Simulation summary

## In2SnBr6 (space group R3), (11-20) surface
r²SCAN+rVV10 results
γ_surf: 0.17 J m-2

## WMnPt6 (space group P4/mmm, tetragonal), compare: mixture
LDA results
DFT-LDA atomic volume: 14.49 Å³ per atom
E_form calculated within the LDA: -0.228 eV/atom
largest atomic magnetic moment in the local density approximation: 3.32 μ_B

## Ga7Al24SbN32 (space group Cm, monoclinic)
r²SCANh results
volume per atom: 10.8 Å³ per atom

## KSi2P3 (space group C2/c, monoclinic)
GW (G0W0@r²SCAN) results
calculated bandgap: 1.98 eV

## Co3Pd4 (space group C2/m)
r²SCAN results
bulk elastic modulus: 175 GPa

## Sc2Hf2N3 (space group C2/m, monoclinic)
r²SCAN results
calculated bandgap: 0.00 eV

## YTa3N6 (space group P2_1/m, monoclinic), Ne at an interstitial site (Ne_i)
r²SCAN results
volume change on inserting one Ne atom: 24.5 Å³
net cell magnetic moment change ΔM for one added Ne atom: 0.00 μ_B

## Sc2Ti2O7 (space group Fd-3m, cubic)
r²SCAN results
ρ: 4.21 g/cm³
E_hull (compound itself excluded from the hull): 88 meV/atom
crystal binding energy relative to isolated atoms: 6.86 eV/atom